Computed values

When Ag1 Br6 K2 P1 (space group R-3, No. 148) is calculated with r2SCAN+rVV10, the electron effective mass is 0.38 electron masses.
We ran an optimally tuned hybrid (PBE-based, with a spin-orbit correction) on Br1 Cl3 Nb2 O3 (space group Pna2_1, No. 33) and found that its computed excess of the least direct gap over the band gap, by the optimally tuned hybrid is 0.00 eV.
When Ba1 Li8 Pd1 (space group Fm-3m, No. 225) is calculated with DFT (r2SCAN), the volume is 25.5 Å³ per atom.
When LiBa2CuP2 (space group Pnma) is calculated with hybrid DFT (HSE06), the computed band gap is 0.92 eV.
We ran r2SCAN, averaged at 300 K on VSbO4 (space group C2/c) and found that its mean hole mass is 1.03 mₑ.
We ran DFT (r2SCAN) on LiTlRe2O8 (space group P-3) and found that its electronic permittivity is 3.11.
When Hg2 Mg1 S4 Zn1 (space group I-4, No. 82) is calculated with DFT (r2SCAN), the density is 5.50 g/cm³, the energy above competing phases is 31 meV/atom and the cohesive energy is 2.74 eV/atom.
When Hf1 Ru2 Ti1 (space group Fm-3m, No. 225) is calculated with DFT (r2SCAN), the volume is 15.7 Å³ per atom.
We ran DFT (r2SCAN) on C1 Ca1 F1 O3 Rb1 (space group P-6m2, No. 187) and found that its electronic permittivity is 2.39, its lowest optical vibration at Γ is 68 cm⁻¹, its highest vibration at Γ, with the longitudinal shift is 1557 cm⁻¹ and its mean frequency of the polar vibrations is 179 cm⁻¹.
We ran DFT (r2SCAN) on B4 Li3 Na1 O8 (space group P1, No. 1) and found that its volume is 10.2 Å³ per atom.
We ran DD-RSH-CAM with spin-orbit coupling on Ba2 Bi1 Nb1 O6 (space group R-3, No. 148) and found that its computed excess of the least direct gap over the band gap by DD-RSH-CAM is 0.03 eV.
We ran Boltzmann equation in r2SCAN on spinel MgRh2O4 (space group Fd-3m, No. 227) (temperature: 300, grain: 20) and found that its mean lattice thermal conductivity at 300 K by the Boltzmann equation in r2SCAN is 55.96 W/(m K), its lattice thermal conductivity in its worst direction at 300 K by the Boltzmann equation in r2SCAN is 55.96 W/(m K), its ratio of the best direction's lattice thermal conductivity to the worst's at 300 K by the Boltzmann equation in r2SCAN is 1.00, its mean width of the phonons, as a share of their frequency, at 300 K by the Boltzmann equation in r2SCAN is 0.5 %, its share of the lattice thermal conductivity that is tunnelling between modes at 300 K by the Boltzmann equation in r2SCAN is 1 % and its lattice thermal conductivity in r2SCAN at 300 K in grains of 20 nm is 8.2 W/(m K).
When Ca1 Li3 O5 Ta1 (space group P1, No. 1) is calculated with DFT (r2SCAN), the magnetic moment is 0.00 μB per atom.
When Cs2AuP (space group Cmcm) is calculated with r2SCAN+rVV10, the static dielectric constant is 12.8.
When LiBO2 (P21/c) is measured, the formation enthalpy is -2.6745 eV/atom (298.15 K). When gamma-LiBO2 is calculated with r2SCAN+rVV10, the formation energy is -2.60 eV per atom.
When In2 K1 Mg3 (space group P6/mmm, No. 191) is calculated with DFT (r2SCAN), the formation energy is -0.08 eV per atom.
When Ba1 Si5 (space group Imma, No. 74) is calculated with r2SCAN+rVV10, the spin polarisation of the current, negative for the minority spin is 0.0 %, the root-mean-square Fermi velocity is 8.29 10⁵ m/s, the lowest plasma frequency of any direction is 1.92 eV, the resistivity times mean free path is 21.9 10⁻¹⁶ Ω m², the resistivity times mean free path, along the best axis is 9.1 10⁻¹⁶ Ω m² and the resistivity times mean free path, along the worst axis is 80.0 10⁻¹⁶ Ω m².
We ran optB86b-vdW on P1 Sn1 Sr1 (space group P4/nmm, No. 129) and found that its formation energy is -0.82 eV per atom.
When monoclinic Cs3BiBr6 is calculated with hybrid DFT (HSE06), the computed band gap is 3.98 eV.
When As2 Cd1 K5 (space group P-3m1, No. 164) is calculated with r2SCAN+rVV10, for the best-conducting or the mean polarisation (remark: above a zero of ε1 at 0.56 eV that is too damped to count), the energy of the lowest plasmon for the best-conducting or the mean polarisation is 7.12 eV.
We ran DFT (r2SCAN) on La2Zn6Ge3 (space group P-62m) and found that its density is 6.99 g/cm³, its energy above competing phases is -18 meV/atom, its cohesive energy is 3.09 eV/atom and its states at Fermi level is 0.10 per eV per atom.
When alpha-GeSe (space group Pnma) is calculated with r2SCAN+rVV10, averaged at 300 K, the mean hole mass is 1.03 mₑ.
Experimentally, Ca1 Te1 (Fm-3m) has a formation enthalpy of -63 kcal/mol, or -1.37 eV/atom. When Ca1 Te1 (space group F-43m, No. 216) is calculated with r2SCAN+rVV10, the formation energy is -1.60 eV per atom.
When MgPd2Ga (space group Fm-3m) is calculated with DFT-PBEsol, the density is 8.67 g/cm³ and the states at Fermi level is 0.39 per eV per atom.